First-principles data

HfO2/SiO2 on Si(001), O atom (bonded to 1 Si at 1.56 Å and 1 Hf at 2.01 Å with an angle of 126°; 5.9 Å from the defect's centre; 0.1 Å into the amorphous HfO2 from the SiO2/HfO2 interface nearest the channel's upper face) at an O vacancy (charge 0; 0.9 Å into the amorphous SiO2 from the SiO2/HfO2 interface nearest the channel's upper face) in a stack
functional: HSE06 ΔSCF
remark: atoms' shifts narrowly missed their lab check; one small model of the interface; includes a wider rearrangement of the stack; its carriers may lie in a trap of the stack's own; atoms move off their sites; a lower structure may be missing; includes this model's interface dipole
O 1s core-level shift relative to the mean binding energy inside the defect-free amorphous SiO2 on the channel's upper face: -1.54 eV

zircon-type ZrSiO4, complex formed by a missing O atom and N incorporated on the O sublattice, charge +3, atom: O with 1 N at 1.56 Å, 1 Si at 1.72 Å and 1 Zr at 2.18 Å, 1.6 Å from the defect
functional: PBEsol ΔSCF on r²SCAN geometries
remark: such values missed their lab check
O 1s XPS chemical shift relative to the defect-free host: 2.91 eV

SiO2/Si0.5Ge0.5(001) system with the in-plane lattice parameter fixed to that of Si, O atom (bonded to 2 Si at 1.64 to 1.65 Å with an angle of 157°; 2.6 Å from the defect's centre; 2.2 Å into the amorphous SiO2 from the interface) at an O vacancy (charge 0; 3.0 Å into the amorphous SiO2 from the interface) in a stack
functional: PBEsol ΔSCF on HSE06 geometries
remark: atoms' shifts narrowly missed their lab check; one small model of the interface; the alloy is an ordered stand-in
ΔEB(O 1s) referenced to the average line position inside the a-SiO2 layer without the defect: -0.43 eV
initial-state component of the O 1s binding-energy shift, referenced to the average peak position inside the pristine a-SiO2: 0.12 eV
screening contribution to the O 1s binding-energy shift with respect to the average inside the a-SiO2 without the defect: -0.55 eV

amorphous In-Ga-Zn oxide (In:Ga:Zn = 2:3:1), O atom (neighbours Ga at 1.86 Å (which has 4 O), Ga at 1.87 Å (4 O), In at 2.20 Å (6 O)), defect-free, quenched sample 6
functional: r²SCAN ΔSCF
remark: not checked against measurements; a learned potential made the glass
O 1s BE shift vs. mean O BE of the defect-free film: 0.59 eV

clean W(110), O atom (bonded to 2 H, and to W of the surface) of intact adsorbed H2O, coverage 0.88 per nm²
functional: RPBE ΔSCF on r²SCAN+rVV10 geometries
remark: not checked against measurements
O 1s BE shift from O with 2 bonded H neighbors in H2O vapor (WF of the adsorbate-free surface added): -1.56 eV

bare β-Ga2O3(010), O atom (in O2; bonded to O, and to Ga of the surface; accepting an H bond from O; one of 2 alike) of reacted H2O2 (split into O2 (on Ga) and 2 × H (on O)), coverage 0.73 per nm²
functional: HSE06 ΔSCF on r²SCAN+rVV10 geometries
remark: not checked against measurements; the surface is metastable, as it has a lower form; other products may be lower; less sure, as electrons probably drifted into a level that the hole pulls down
BE(O 1s) − BE(O 1s of O bonded to H and O in gaseous H2O2): -3.31 eV

amorphous In-Ga-Zn-O (In:Ga:Zn = 2:1:3), O atom (neighbours Zn at 1.89 Å (which has 4 O), Zn at 1.92 Å (4 O), In at 2.15 Å (5 O); 3.09 Å from the defect) at an O vacancy holding one H (charge -1; as H on metal; the missing O was bonded to 2 In and 2 Zn; nearest metals In at 2.2 Å, In at 2.3 Å, Zn at 2.4 Å, Ga at 2.9 Å and Zn at 3.0 Å)
functional: LAK ΔSCF on r²SCAN geometries
remark: not checked against measurements; a learned potential made the glass; it may ionize in a larger cell; metals trap two of the electrons, and in HSE06 such forms are almost never as stable as charge +1; without the cell's charged background, about 0.2 eV higher per unit of positive charge
O 1s BE shift vs. mean O BE of the defect-free film: -0.47 eV

(101)-oriented α-cristobalite SiO2 with a single-silanol surface concentration of 4.9 × 10¹⁴ cm⁻², O atom (in CH3O3Zn; bonded to C, O and Zn) of the adsorbed product of the step O-ZnMe* + O3 → O-Zn(OOOMe)* (earlier: ZnMe2 binds at O-H and loses Me as CH4), coverage 0.61 per nm²
functional: PBEsol ΔSCF on r²SCAN+rVV10 geometries
remark: not checked against measurements; the product may have lower forms; less sure, as electrons probably drifted into a level that the hole pulls down
O 1s core-level shift with respect to O bound to another O in gaseous O3: -1.90 eV